First-principles data

When SrCl2 (Fm-3m) is measured, the refractive index is 1.6 and the electronic permittivity is 2.72 (fluorite, low temperature). r2SCAN+rVV10 shifted to the HSE06 gap gives fluorite-type SrCl2 a refractive index at long wavelengths of 1.69, an electronic permittivity of 2.87, a refractive index at 589 nm of 1.71, a Abbe number of 50, an onset of direct absorption at 1 per μm of 7.16 eV and a computed onset above band gap of 0.50 eV.
r2SCAN shifted to the HSE06 gap gives zircon-type LuVO4 (space group I41/amd) a refractive index at 589 nm (across c) of 2.07 and a refractive index at 589 nm (along c) of 2.25.
DFT-r2SCAN gives YSc2 (space group C2/m, monoclinic) a computed band gap of 0.00 eV.
r2SCAN+rVV10 predicts that C4H10Cl4O2W (space group Cc, monoclinic) has an effective density of valence states at 300 K of 1e+21 per cm³, a distance to the next valence band of its spin of 0.00 eV and a distance to the valence top of the other spin of 2.53 eV.
r2SCAN shifted to the HSE06 gap with spin–orbit coupling predicts that LiPbI3 (space group P21/m) has a computed onset above band gap of 0.03 eV, an onset of direct absorption at 10 per μm of 2.89 eV, a direct absorption at 589 nm of 0.00 per μm and an efficiency of an ideal solar cell 0.5 μm thick by direct absorption of 10.7 %.
DFT-r2SCAN gives Mg6In2N (space group P4/mmm, tetragonal) a permittivity at 633 nm (ε1) of -8.2 and a permittivity at 633 nm (ε2) of 22.
DFT-r2SCAN predicts that CrZn2Al (space group P4/mmm) has an interband ε2 (3 eV) of 16 and an interband ε2 (5 eV) of 13.
r2SCAN+rVV10 gives Cs2Pm2US6 (space group C2/m, monoclinic) a field gradient Vzz (Cs) of -12.0 ×10²¹ V/m², a field gradient's asymmetry (Cs) of 0.11, a quadrupole coupling size (Cs) of 0.999 MHz and a highest NQR line (Cs) of 0.214 MHz.
DFT-r2SCAN gives RaLaMgRuO6 (space group I-4, tetragonal) an electron effective mass of 2.50 m_e.
DFT-r2SCAN predicts that Y3Mg4Pt4 (space group Immm, orthorhombic) has a volume of 20.8 Å³/atom.
DFT-r2SCAN predicts that Ti2V3Mo4 (space group P-3m1, trigonal) has a mean Bader charge (Ti) of 1.09 e, a mean Bader charge (V) of 0.47 e and a mean Bader charge (Mo) of -0.90 e.
r2SCAN+rVV10 gives Ba2InSnS5 (space group Cmc21, orthorhombic) a band centre from the Fermi level (filled shells, Sn 5s) of -8.24 eV, an electrons per atom (filled shells, Sn 5p) of 2.0, an electrons per atom (filled shells, S 3p) of 4.9 and a band centre from the Fermi level (filled shells, S 3p) of -3.47 eV.
DFT-r2SCAN gives FeCo5 (space group C2/m, monoclinic) a plasma frequency of 7.30 eV, a rms Fermi velocity of 5.51 ×10⁵ m/s, a resistivity times mean free path of 6.77 ×10⁻¹⁶ Ω m², a lowest plasma frequency of 7.18 eV, a highest plasma frequency of 7.37 eV and a resistivity times mean free path along best axis of 6.13 ×10⁻¹⁶ Ω m².
DFT-r2SCAN gives UFeSi (space group Pnma, orthorhombic) an electrons per atom (filled shells, U 6d) of 3.1, a band centre from the Fermi level (filled shells, U 6d) of -2.97 eV, an electrons per atom (filled shells, U 5f) of 2.9, a band centre from the Fermi level (filled shells, U 5f) of -0.79 eV, an electrons per atom (filled shells, Fe 3d) of 6.8 and a band centre from the Fermi level (filled shells, Fe 3d) of -2.32 eV.
DFT-HSE06 predicts that Cs2RbHg3F12 (space group C2, monoclinic) has a computed least direct gap of 1.30 eV and a computed band gap with spin-orbit coupling of 1.20 eV.
r2SCAN+U gives RbNp2Br11 (space group Ibam, orthorhombic) an energy above hull of 121 meV/atom and a density of 3.89 g/cm³.